{"compound": "O4 Sc1 V1", "space_group": "#13", "method": "r²SCAN", "static permittivity": 61.1}
{"compound": "Ca2 O2 Sb2 Se3", "space_group": "#12", "method": "HSE06 + SOC", "undoped conductivity over relaxation time (300 K) [×10¹⁸ per Ω m s]": 1e-05, "undoped conductivity over relaxation time (600 K) [×10¹⁸ per Ω m s]": 0.013, "undoped conductivity over relaxation time (900 K) [×10¹⁸ per Ω m s]": 0.19}